At the r2SCAN level, orthorhombic K3OCl (Pnma) shows a shear modulus of 10 GPa and a Young's modulus of 27 GPa.

At the r2SCAN level, the (100) surface of KSc2F7 (Cmmm) shows a surface energy of 0.38 J/m².